At the r2SCAN with HSE06 band edges level, an As substitutional in Si-I (in the growth regime where the defect forms most readily) (remark: further charges may be stable) shows a defect formation energy of the +1 charge state for EF at the valence band edge of -0.24 eV and a defect formation energy of the 0 charge state for EF at the valence band edge of 0.88 eV.

According to r2SCAN with HSE06 band edges, N incorporated on the O sublattice in CaY₂ZrO₆ [R3] (site 9b, x/a = 0.01, y/b = 0.37, z/c = 0.78) has a (3+/2+) thermodynamic transition level above the valence band edge of 1.32 eV, a (3+/2+) thermodynamic transition level below the conduction band edge of 4.91 eV, a (0/-) thermodynamic transition level above the valence band edge of 2.33 eV and a (0/-) thermodynamic transition level below the conduction band edge of 3.90 eV.

According to r2SCAN meta-GGA, the (110) Y₄ZrN₅ surface [I4/m] (Y termination above N) has a direction-averaged surface stress (tensile positive) of 1.3 N/m.

According to r2SCAN meta-GGA, the (001) Ca₅AuZn₂ surface [I4/mcm] (a half layer of Au termination above 2 Ca) has a surface energy γ of 0.66 J/m2.